Calculated properties

compound & space group & case & measured & method & remark & result \\
\hline
HfSnO$_{4}$ (hafnium tin oxide) & Cmmm, #65 & uniaxial [100] strain of +1% & - & DFT-PBE & - & lowest optical phonon frequency at Γ (imaginary shown as negative) 115.9 cm-1; relative permittivity ε$_{r}$ (electronic contribution, averaged over directions) 4.538 \\
Zr$_{4}$Nb$_{2}$C$_{3}$N$_{3}$ & P$\bar{3}$m1, #164 & - & - & DFT-PBE & - & D(E) averaged from about 0.4 eV below to about 0.4 eV above E$_{F}$ 0.292 states/eV per atom \\
Mg2CdZn3O6 & Cm & - & - & DFT-PBEsol & - & V/N 12.5 Å3/atom \\
NiZnIn2 & P-3m1 & - & - & DFT-PBEsol & - & elastic stiffness constant C$_{33}$ 152.6 GPa; elastic stiffness constant C$_{44}$ 22.68 GPa; Hill-averaged Poisson ratio 0.359; speed of sound (longitudinal, polycrystalline) 3.737 km s⁻¹; isotropic aggregate V$_{S}$ 1.754 km s⁻¹; Θ$_{D}$ (elastic) 221.3 K \\
4H-stannic sulfide & - & biaxial ε$_{∥}$ = +1.6%, (0001) plane & - & PBE+D3 & - & strain energy 5.009 meV atom⁻¹; average in-plane stress (tensile positive) 2.100 GPa \\
Rb$_{2}$CdF$_{2}$Cl$_{2}$ & P4/mmm, #123 & in the K$_{2}$CdF$_{2}$Cl$_{2}$ lattice & - & rev-vdW-DF2 & - & calculated E$_{gap}$ 3.23 eV \\
γ-indium(II) selenide & - & - & - & PBE+D3(BJ) & - & G$_{VRH}$ 14.92 GPa; Young's modulus E in the Hill approximation 37.78 GPa; elastic stiffness constant C$_{11}$ 64.25 GPa; elastic stiffness constant C$_{12}$ 20.60 GPa; elastic stiffness constant C$_{13}$ 13.27 GPa \\
Cs$_{2}$Pb$_{2}$Br$_{5}$I & Cmmm, #65 & biaxial ε$_{∥}$ = -0.8%, (010) plane & - & DFT-PBEsol & - & lattice parameter along the a axis 11.67 angstrom; b lattice parameter 12.22 angstrom; cell parameter along the c axis 5.803 angstrom; density 4.841 g/cm³; avg. NN distance r$_{NN}$ 3.119 angstrom; shortest bond length from I to its first coordination sphere 3.141 angstrom \\
t-zirconium oxide & - & biaxial ε$_{∥}$ = -2%, (110) plane & unstrained ZrO2 (tetragonal, P42/nmc): band gap 5.8 eV & DFT (LDA) & - & calculated E$_{gap}$ 3.83 eV \\
cubic CaZrO3 & Pm-3m & - & - & WC & - & electron effective mass m* 0.49 m_0 \\
carbon (C) & - & free-standing 2D crystal, +3% uniaxial strain along the shortest lattice vector & - & DFT-PBE & - & avg. NN distance r$_{NN}$ 1.423 angstrom; thickness between the outermost atoms 0.000 angstrom; shortest bond length from C to its first coordination sphere 1.423 angstrom; longest C–X distance (X = first-shell neighbor) 1.451 angstrom; lateral strain ε$_{lat}$ (in-plane) -0.504 % \\
ZrVTi$_{2}$Si$_{4}$ (zirconium vanadium titanium silicide) & Cmmm, #65 & - & - & DFT-PBEsol & - & D(E) averaged from about 0.2 eV below to about 0.2 eV above E$_{F}$ 0.615 states/eV per atom \\
Pt2Si3C3Sn2 & R3m & - & - & DFT (LDA) & doubtful: it includes the strain energy of another functional's geometry & formation energy from the elements 0.14 eV atom⁻¹ \\
ordered InSb$_{0.5}$As$_{0.5}$ & Ima2, #46 & - & - & DFT-PBEsol & - & V/N 31.1 Å3/atom \\
ordered Ge$_{1.5}$Si$_{1.5}$N$_{4}$ & Pm, #6 & biaxial ε$_{∥}$ = -1.2%, (100) plane & - & HSE06@PBE & - & calculated E$_{gap}$ 4.57 eV \\
Sr$_{2}$HfTiO$_{6}$ (strontium hafnium titanium oxide) & I4/m, #87 & - & - & DFT-PBEsol & - & V/N 12.6 Å3/atom \\
TaNbC2 & P4/mmm & - & - & DFT-PBEsol & without LO-TO splitting & top zone-centre optical mode 617 cm-1 \\
TiVSe2Te2 & - & sheet, -2% biaxial strain in its plane & - & DFT-PBEsol & - & net magnetic moment μ 0.19 μ_B/atom \\
NaBiO3 & R3c & - & - & DFT (LDA) & - & lowest optical phonon frequency at Γ (imaginary shown as negative) 151.8 cm-1 \\
HfTaSi$_{2}$O$_{8}$ & C2/m, #12 & -2.25% biaxial strain parallel to (100), zero out-of-plane strain & - & PBE+D3(BJ) & - & calculated E$_{gap}$ 0.00 eV \\
tantalum(III) nitride (TaN) & I4$_{1}$md, #109 & biaxial ε$_{∥}$ = -1%, (110) plane & - & DFT-r2SCAN & - & strain energy 5.446 meV atom⁻¹; average in-plane stress (tensile positive) -8.258 GPa \\
calcium nitride bromide (Ca$_{2}$NBr) & R$\bar{3}$m, #166 & - & - & HSE06@PBE & - & calculated E$_{gap}$ 3.75 eV \\
NaMo$_{3}$Se$_{3}$ (sodium molybdenum selenide) & P6$_{3}$/m, #176 & biaxial ε$_{∥}$ = -1.5%, (11$\bar{2}$0) plane & unstrained NaMo3Se3 (P63/m): c = 4.49 Å & DFT-PBE & - & cell parameter along the c axis 4.442 angstrom; density 6.064 g/cm³; avg. NN distance r$_{NN}$ 2.728 angstrom; shortest bond length from Na to its first coordination sphere 3.242 angstrom; longest Na–X distance (X = first-shell neighbor) 3.695 angstrom; strain perpendicular to the (11$\bar{2}$0) plane 1.551 % \\
LaYGa$_{2}$O$_{6}$ (lanthanum yttrium gallium oxide) & I$\bar{4}$2m, #121 & - & - & DFT-PBEsol & - & electron effective mass m* 0.77 m_0 \\